{"formula": "Cs2TeCl2Br4", "sg": "I4/mmm", "xc": "DFT (PBEsol)", "crystallographic density Dx [g/cm3]": 4.195, "average distance from each atom to its closest neighbor [Å]": 2.896, "lattice constant a [Å]": 7.587, "lattice constant c [Å]": 10.78, "average nearest-neighbor distance at the 12-coordinate Cs site [Å]": 3.801}